Calculated properties

| Compound | Symmetry | Functional | Remark | Result |
|---|---|---|---|---|
| KYSSe | R3m | PET-OMat-S (machine-learned potential) | - | bulk modulus 40 GPa |
| Li5Pd | P-62m | HSE03 | - | V/N 16.2 Å³/atom |
| Ba4H4At3Cl | I4mm | PBEsol | without LO-TO splitting | top zone-centre optical mode 911 cm^-1 |
| PtIr2CuAl4 | P4mm | r2SCAN | - | density of states N(E) averaged over approximately EF ± 0.2 eV 0.266 states/eV per atom |
| TiVIr2O8 | Immm | SevenNet-0 (machine-learned potential) | - | Voigt–Reuss–Hill shear modulus 67.82 GPa; isotropic Young's modulus in the Voigt–Reuss–Hill (VRH) scheme 185.1 GPa; Hill-averaged Poisson ratio 0.364; polycrystalline longitudinal sound velocity 6.378 km/s; aggregate shear-wave velocity VS 2.947 km/s; elastic Debye temperature θD 446.7 K |
| Cs4SeTe | R-3m | PBEsol | - | theoretical min. direct gap 2.068 eV |
| SrLaNaSSe2 | Cmcm | PBEsol | - | mean clamped-ion dielectric constant 6.243; n∞ (orientational average) 2.499 |
| SO2 | C2/c | DD-RSH-CAM | - | theoretical band gap 4.56 eV |
| RbCdP | P-6m2 | PET-OMat-S (machine-learned potential) | - | ΔHf -0.32 eV atom⁻¹ |
| TaZnAl | P4/nmm | optB86b-vdW | - | V/N 16.5 Å³/atom |
| MgCd3STe3 | Amm2 | r2SCAN | - | lowest Γ-point phonon frequency excluding acoustic modes (imaginary reported as negative) 30.46 cm^-1 |
| CdMg2Se3 | Immm | vdW-DF2 | - | theoretical band gap 0.52 eV |